a slab model of the tetragonal Hf0.5Zr0.5O2 (112) surface (P42/nmc, free-standing, 8 cation layers) (Miller indices referred to a 3.6 × 3.6 × 5.2 Å cell, alternating Hf and Zr planes, 1 O each replaced by 2 Cl per surface per 37 Å² cell) was studied in r2SCAN+rVV10 (remark: not checked against measurements; it may have no barrier to the lower form; only metastable), where its relative change in interlayer spacing from the bulk value for cation layers 1 and 2 (layer 1 at the face with the higher vacuum level) equals -11.0 %, its relative change in interlayer spacing from the bulk value for cation layers 2 and 3 (layer 1 at the face with the higher vacuum level) equals 9.0 %, its relative change in interlayer spacing from the bulk value for cation layers 3 and 4 (layer 1 at the face with the higher vacuum level) equals -2.7 %, its relative change in interlayer spacing from the bulk value for cation layers 4 and 5 (layer 1 at the face with the higher vacuum level) equals 3.6 %, its relative change in interlayer spacing from the bulk value for cation layers 5 and 6 (layer 1 at the face with the higher vacuum level) equals -2.5 % and its relative change in interlayer spacing from the bulk value for cation layers 6 and 7 (layer 1 at the face with the higher vacuum level) equals 6.4 %.
the MoO2* → MoO* + O* elementary reaction on Si-terminated Mo3Si ((110) facet) with an O precoverage of 11.8 per nm² (surface cell area 1.35 nm²) was studied in optB88-vdW//rev-vdW-DF2 (remark: the same calculation in rev-vdW-DF2 missed its lab check on clean surfaces' barriers; the layer has a lower arrangement that the search missed; the surface itself rearranges; the layer rearranges into a higher form than its reference, and a lower one may exist), where its ΔE_a,app (covered − clean), with gas-phase reference states equals 0.62 eV.
Within PBEsol on HSE06 geometries, Sr_Hf-W_Hf in monoclinic HfO2 (space group P21/c) (charge -2, spin 1, about C1 symmetry, nucleus: W with 7 O at 1.95 to 2.24 Å, part of the defect and with the most spin) (remark: transition-metal guests' couplings missed their lab check; the orbital term is left out, and may be large; the isotropic part lacks core polarization) is found to have an axial hyperfine parameter b for ¹⁸³W (with A∥ = a + 2b) of 9.88 MHz.
one selenium atom on free-standing monolayer hexagonal BN with a 21.8° tilt boundary made of pentagons and heptagons, with N–N bonds (penetration transition state, optimized defect has two distinct faces, one denoted upper) was studied in r2SCAN+rVV10 (remark: bonds of the sheet break open), where its guest height above the sheet's central plane equals 0.30 Å, its Bader net charge Q_Se equals 0.54 e, its magnetic moment on Se within the projector augmented-wave sphere equals 0.00 μB, its distance from the guest Se to the nearest N atom in the sheet equals 1.86 Å, its distance from the guest Se to the nearest B atom in the sheet equals 1.93 Å and its maximum displacement d_max of any atom in the sheet equals 3.17 Å.
S on N's site next to S on N's site in wurtzite AlN (space group P63mc) (charge -1, spin 1/2, about Cs symmetry, nucleus: Al with 4 N at 1.89 to 1.91 Å, 2.64 Å from the atom with the most spin, mean of 2 alike) was studied in HSE06, where its quadrupole coupling constant C_Q(²⁷Al) equals 1.34 MHz, its asymmetry parameter of the electric-field-gradient (EFG) tensor equals 0.69, its net unpaired spin inside the atomic Voronoi polyhedron equals 0.113 electrons, its PAW-sphere s spin population of the atom equals 0.001 electrons, its spin-up minus spin-down p occupation in the atom's PAW sphere equals 0.017 electrons and its d-projected spin magnetization within the atom's PAW sphere equals 0.015 electrons.
Within G0W0@ωB97X-D3(BJ)//ωB97X-D3(BJ), gaseous SiH2(NMe2) (name: (dimethylamido)dihydridosilicon) (remark: not checked against measurements) is found to have a binding energy of occupied level 7 counted down from the HOMO, degenerate levels counted once of 13.6 eV, a binding energy of occupied level 8 counted down from the HOMO, degenerate levels counted once of 14.3 eV, a binding energy of occupied level 9 counted down from the HOMO, degenerate levels counted once of 15.2 eV, a binding energy of occupied level 10 counted down from the HOMO, degenerate levels counted once of 15.7 eV, a binding energy of occupied level 11 counted down from the HOMO, degenerate levels counted once of 15.9 eV and a binding energy of occupied level 12 counted down from the HOMO, degenerate levels counted once of 17.7 eV.
Within r2SCAN, the bcc Mo Σ13 (510)[001] symmetric tilt grain boundary containing Ni (one impurity atom per 0.76 nm²) (remark: this method missed its lab check) is found to have a minimum segregation energy over all sites, relative to a substitutional site in bulk Mo (negative if bound) of -1.63 eV.
Within r2SCAN on r2SCAN+rVV10 geometries, a C atom (in C6H18N3Zr; bonded to 3 H and N; one of 6 alike) of the adsorbed product of the step O-H* + Zr(NMe2)4 → O-Zr(NMe2)3* + HNMe2 on hydroxylated wurtzite ZnO(10-10) (OH_t 3.0 nm⁻², OH_br 3.0 nm⁻², H2O 3.0 nm⁻²) (areal coverage of 0.75 per square nanometer) (remark: the product may have lower forms) is found to have an initial-state Bader charge of C (no core hole) of 0.43 e, a net Bader charge of the core-ionized carbon atom, core-hole charge included of -0.76 e, a Bader electrons gained by the adsorbate upon core-hole creation (overestimates the charge transfer) of 0.08 and a spread of initial-state C 1s binding-energy shifts over like sites (maximum minus minimum) of 0.45 eV.
A Cl atom (in ClOP; bonded to P) of the adsorbed product of the step O-H* + O-POCl2* → (O)2POCl* + HCl (earlier: POCl3 binds at O-H and loses Cl as HCl) on OH-terminated amorphous SiO2 (4.1 OH nm⁻²) (areal coverage of 0.69 per square nanometer) was studied in PBEsol ΔSCF on r2SCAN+rVV10 geometries (remark: not checked against measurements; one small patch, and a learned potential made the glass; the surface is metastable, as it has a lower form; the product may have lower forms), where its Cl 2p3/2 core-level shift (CLS) from the line of Cl bound to P in gas-phase POCl3 equals -0.63 eV.
Within HSE06, Hf_Ga-V_Ga in beta-Ga2O3 (space group C2/m) (charge 0, spin 1, on the Ga site with 4 O at a mean 1.84 Å and the Ga site with 4 O at a mean 1.84 Å, about C2h symmetry, nucleus: Hf with 6 O at 2.06 Å, part of the defect, 3.68 Å from the atom with the most spin) (remark: the isotropic part lacks core polarization) is found to have a ¹⁷⁷Hf A-tensor eigenvalue of smallest magnitude of -0.34 MHz, an intermediate-magnitude principal value of the ¹⁷⁷Hf hyperfine tensor of -0.51 MHz and a principal component of A(¹⁷⁷Hf) with the largest absolute value of -0.54 MHz.
diffusion of the Al vacancy along the coincidence interface of Al3Sc(111) with N-terminated wurtzite AlN(000-1) (4:13 coincidence cell, rotation angle 13.9°, AlN strained by 3.2% and 3.2%) was studied in RPBE (remark: the same calculation in r2SCAN missed its lab check; an idealized interface), where its segregation energy relative to the same defect in bulk Al3Sc (negative = favourable) equals -0.61 eV.
polar orthorhombic ZrO2 (No. 29) with Al on 6.25% of cation sites, filling adjacent cation planes perpendicular to the b axis one after another, and compensating vacancies on 1.56% of O sites (tetragonal-phase-mediated homogeneous ferroelectric switching, Zr30Al2O63 supercell, zero external stress) was studied in HSE06 on r2SCAN+rVV10 geometries, where its computed E_gap (at the transition state) equals 5.42 eV.
The adsorbed product of the step O-Sn(iPr)(NMe2)2* + H2O → O-Sn(iPr)(NMe2)(OH)* + HNMe2 (earlier: Sn(iPr)(NMe2)3 binds at O-H and loses NMe2 as HNMe2) on OH-terminated amorphous InGaZnO4 (6.9 OH nm⁻²) (areal coverage of 0.86 per square nanometer) was studied in r2SCAN on r2SCAN+rVV10 geometries (remark: one small patch, and a learned potential made the glass; the surface is metastable, as it has a lower form; the product may have lower forms), where its change in the vacuum energy level from the adsorbate-free to the adsorbate-covered surface equals -0.40 eV.
A Ge_Mg center in ZnMgSe2 (space group P-4m2) (chemically ordered alloy) was studied in DD-RSH-CAM (remark: a further charge may be stable), where its maximum stable charge state equals 2 e and its lowest stable charge state equals 0.00 e.
the reaction Ni(cyclo[C(CHCH3)CHCHCHCH])* → Ni* + cyclo[C(CHCH3)CHCHCHCH]* on Al-terminated NiAl(100) was studied in rev-vdW-DF2 (remark: this method puts whole depositions too far uphill), where its ΔE_r (each adsorbed species calculated separately) equals -0.07 eV.
Within collision theory for hard spheres 5 Å across, the gas-phase reaction WCl5 + Si(OSiH3)3 → WCl4 + SiCl(OSiH3)3 (second reactant: a molecular model of an E′ centre, which is a threefold Si with an unpaired electron; surface modeled: silica) (remark: not checked against measurements; no saddle was found, and the real rate may be far lower; one step's saddle wasn't found in DFT) is found to have a log10 of an upper limit on the rate constant (cm³ molecule⁻¹ s⁻¹) at 100 °C in the high-pressure limit of -9.7, a log10 of an upper limit on the rate constant (cm³ molecule⁻¹ s⁻¹) at 200 °C in the high-pressure limit of -9.6, a log10 of an upper limit on the rate constant (cm³ molecule⁻¹ s⁻¹) at 300 °C in the high-pressure limit of -9.6 and a log10 of an upper limit on the rate constant (cm³ molecule⁻¹ s⁻¹) at 400 °C in the high-pressure limit of -9.6.